{"formula": "K2 Sm1 Te4 Tm1", "sg": "P2/m", "xc": "r2SCAN+rVV10", "ΔHf [eV/atom]": -1.65}
{"formula": "C1 Nb1 P1 Ti1", "sg": "P-3m1", "xc": "r2SCAN", "ΔHf [eV/atom]": -1.03}
{"formula": "Cs2UTeI5", "sg": "I4mm", "xc": "r2SCAN+U", "ΔHf [eV/atom]": -1.28}
{"formula": "C6H12O4S", "sg": "P2_1", "xc": "r2SCAN+rVV10", "ΔHf [eV/atom]": -0.45}
{"formula": "La6 Sb3 Se2 Te1", "sg": "C2/m", "xc": "r2SCAN+rVV10", "ΔHf [eV/atom]": -1.83}
{"formula": "Au1 In1 Ni4", "sg": "F-43m", "xc": "r2SCAN", "ΔHf [eV/atom]": 0.02}
{"formula": "Co4 Mg1 Y1", "sg": "F-43m", "xc": "r2SCAN", "ΔHf [eV/atom]": -0.07}
{"formula": "La2MgPd4Al3", "sg": "P-4m2", "xc": "r2SCAN", "ΔHf [eV/atom]": -0.83}
{"formula": "Al3 F1 O4", "sg": "Cc", "xc": "r2SCAN", "ΔHf [eV/atom]": -3.33}
{"formula": "PuAm2O6", "sg": "P-3m1", "xc": "r2SCAN", "ΔHf [eV/atom]": -3.26}
{"formula": "Y2FeIr3", "sg": "R-3m", "xc": "r2SCAN", "ΔHf [eV/atom]": -0.77}
{"formula": "Y3GaSe2", "sg": "Immm", "xc": "r2SCAN", "ΔHf [eV/atom]": -1.66}
{"formula": "Mn4 Sc1 W1", "sg": "F-43m", "xc": "r2SCAN", "ΔHf [eV/atom]": 0.08}
{"formula": "La1 Y3", "sg": "R-3m", "xc": "r2SCAN", "ΔHf [eV/atom]": 0.02}
{"formula": "Y6Rh2Au", "sg": "Immm", "xc": "r2SCAN", "ΔHf [eV/atom]": -0.63}
{"formula": "C12H13N3O6", "sg": "P2_1", "xc": "r2SCAN+rVV10", "ΔHf [eV/atom]": -0.26}
{"formula": "F5 K1 Pd2", "sg": "Pnma", "xc": "r2SCAN", "ΔHf [eV/atom]": -1.85}
{"formula": "Hf1 Mg1 Pd1 Rh1", "sg": "F-43m", "xc": "r2SCAN", "ΔHf [eV/atom]": -0.78}
{"formula": "Cd3 Pd1 Y10", "sg": "P6_3/mmc", "xc": "r2SCAN", "ΔHf [eV/atom]": -0.33}
{"formula": "Ga4 Rh5 Sn1", "sg": "P4/mmm", "xc": "r2SCAN", "ΔHf [eV/atom]": -0.64}
{"formula": "Cm2PoO2", "sg": "I4/mmm", "xc": "r2SCAN", "ΔHf [eV/atom]": -2.95}
{"formula": "F6 Mg1 O2 V2", "sg": "C2", "xc": "r2SCAN+U", "ΔHf [eV/atom]": -3.06}
{"formula": "Au1 Rb2 S4 V1", "sg": "Fddd", "xc": "r2SCAN+rVV10", "ΔHf [eV/atom]": -1.06}
{"formula": "C8H20ClLiO8", "sg": "C2/c", "xc": "r2SCAN+rVV10", "ΔHf [eV/atom]": -0.40}
{"formula": "Co1 Ir1 Sc1 Si2", "sg": "I-4m2", "xc": "r2SCAN", "ΔHf [eV/atom]": -0.89}
{"formula": "TiTa6Nb", "sg": "Amm2", "xc": "r2SCAN", "ΔHf [eV/atom]": 0.03}
{"formula": "Cu1 Ge4 Ir3 Y2", "sg": "P-4m2", "xc": "r2SCAN", "ΔHf [eV/atom]": -0.72}
{"formula": "Al8 Hf1 Y3", "sg": "P3m1", "xc": "r2SCAN", "ΔHf [eV/atom]": -0.53}
{"formula": "Ge1 Rh2 Y2", "sg": "C2/c", "xc": "r2SCAN", "ΔHf [eV/atom]": -0.94}
{"formula": "B2 Co2 Mg1", "sg": "Fddd", "xc": "r2SCAN", "ΔHf [eV/atom]": -0.16}
{"formula": "Al1 Ge1 W1", "sg": "Fdd2", "xc": "r2SCAN", "ΔHf [eV/atom]": -0.06}
{"formula": "Cu2(OH)3Cl", "sg": "P21/m", "observed": "Cu4Cl2(OH)6 (atacamite, Pnma): formation enthalpy -396.2 kcal/mol, or -0.9545 eV/atom", "xc": "r2SCAN+rVV10", "ΔHf [eV/atom]": -0.94}